formula & system & theory & remark & result \\
\hline
bare Ru(0001) slab & C atom (in C2H5Ga; bonded to 2 H, C and Ga) of reacted GaEt3 (split into C2H5Ga (on Ru) and 2 × C2H5 (on Ru)), surface coverage 0.99 nm⁻² & r2SCAN ΔSCF on r2SCAN+rVV10 geometries & its lab check passed, but had no case like this; other products may be lower & core-level C 1s binding energy (from the Fermi level, calibrated to one measured line) 283.77 eV \\
clean (100) surface of silicon with p(2×2) ordering of buckled dimers & C atom (bonded to 2 H, O and C; C-O 1.44 Å, C-C 1.51 Å; one of 3 alike) of intact adsorbed Si(OEt)4, surface coverage 0.85 nm⁻² & HSE06 ΔSCF on r2SCAN+rVV10 geometries & its lab check passed, but had no case like this; at best metastable, as a reacted form is lower & core-level C 1s binding energy (from the vacuum level of the adsorbate-free surface, calibrated to one measured line) 292.17 eV \\
α-cristobalite SiO2 (101) with silanol number α_OH = 4.9 nm⁻² (single silanols) & C atom (in C12H31AlN3; bonded to 2 H, N and C; C-N 1.45 Å, C-C 1.53 Å; one of 4 alike) of reacted Al(NEt2)3 (turned into C12H31AlN3 (with H from the slab, on O)), surface coverage 0.61 nm⁻² & HSE06 ΔSCF on r2SCAN+rVV10 geometries & its lab check passed, but had no case like this; other products may be lower & core-level C 1s binding energy (from the vacuum level of the adsorbate-free surface, calibrated to one measured line) 290.94 eV \\
hydroxylated (-111) surface of monoclinic HfO2 with 2.3 terminal and 2.3 bridging OH groups per nm² & C atom (bonded to 3 H and Hf) of intact adsorbed Hf(MeCp)2Me(OMe), surface coverage 0.76 nm⁻² & r2SCAN ΔSCF on r2SCAN+rVV10 geometries & its lab check passed, but had no case like this & core-level C 1s binding energy (from the vacuum level of the adsorbate-free surface, calibrated to one measured line) 287.65 eV \\
Mo(110), with half a layer of O in threefold hollows (2×1) & C atom (bonded to O and Ru, and to 2 Mo of the surface) of intact adsorbed RuCpEt(CO)2, coverage 0.89 per nm² & RPBE ΔSCF on r2SCAN+rVV10 geometries & its lab check passed, but had no case like this & core-level C 1s binding energy (from the Fermi level, calibrated to one measured line) 285.38 eV \\
Ir(111) surface with a 1/4 ML (2×2) oxygen overlayer in fcc hollow sites & C atom (bonded to 3 H and Al; one of 2 alike) of intact adsorbed AlMe2Cl, surface coverage 0.98 nm⁻² & PBEsol ΔSCF on r2SCAN+rVV10 geometries & its lab check passed, but had no case like this; at best metastable, as a reacted form is lower & core-level C 1s binding energy (from the Fermi level, calibrated to one measured line) 282.56 eV \\
clean β-Si3N4(0001) slab & C atom (bonded to 3 H, and to Si of the surface) of intact adsorbed InMe3, surface coverage 0.67 nm⁻² & HSE06 ΔSCF on r2SCAN+rVV10 geometries & its lab check passed, but had no case like this; the surface is metastable, as it has a lower form; partly dissociated, with a bond stretched by over 18%; at best metastable, as a reacted form is lower & core-level C 1s binding energy (from the vacuum level of the adsorbate-free surface, calibrated to one measured line) 289.71 eV \\
clean α-Al2O3(0001) surface & C atom (bonded to 3 H and N; C-N 1.45 Å) of intact adsorbed ZrCp(NMe2)3, surface coverage 0.73 nm⁻² & PBEsol ΔSCF on r2SCAN+rVV10 geometries & its lab check passed, but had no case like this; partly dissociated, with a bond stretched by over 18%; at best metastable, as a reacted form is lower & core-level C 1s binding energy (from the vacuum level of the adsorbate-free surface, calibrated to one measured line) 290.99 eV \\